First-principles data

We ran AM05 on AuZnSr2Ba2 in No. 115 (remark: doubtful: it includes the strain energy of another functional's geometry) and found that its energy of mixing from Sr4ZnAu and Ba4ZnAu in the P4/mmm structure is 0.641 meV/atom.